First-principles data

Calculations on a neutral Cu interstitial in Cu2HfP2 (P-3m1) (30-atom cell, from the pure elements) with DFT-PBEsol yield a formation energy of 1.15 eV. Calculations on the (110) surface of GeSiO4 (C2221) (5.1 Å film) with PBE+D3(BJ) yield a computed smallest direct gap of 4.274 eV. With PET-OMAD-S+D3(BJ) (machine-learned potential), we obtain for a neutral Se-on-Mo antisite (next to 6 Se) in MoSeTe (P-6m2) (24-atom cell, from the pure elements) a formation energy of 4.05 eV. With r2SCAN+D3(BJ), we obtain for GaAlNP (R3m, no. 160) a computed band gap of 0.00 eV.